Calculated properties

compound  space group  functional  mean atomic volume [A^3/atom]
CoCuSi2W8  P422  SevenNet-0 (machine-learned potential)  14.5